Simulation summary

Task: estimate the r²SCAN result for the PdLaSbO6(10-10) surface in P-31c (half a layer of La2O4 termination above PdSb, from the bulk band edges).
Answer: ionisation energy 6.14 eV

Task: estimate the r²SCAN result for the molybdenum dinitride(0001) surface in P-6m2 (N termination above Mo, from the bulk band edges).
Answer: ionisation energy 6.65 eV

Task: estimate the HSE06 result for the CdCu2SiS4(001) surface in I-42m (half a layer of Cu termination above 2 S, from the bulk band edges).
Answer: ionisation energy 5.63 eV

Q: What does HSE06 give for a (0001) slab of calcium manganese fluoride (Ca4MnF10) in R-3m (F termination above Ca, F, F, Ca, F and F, from the bulk band edges)?
A: The ionisation energy is 7.22 eV.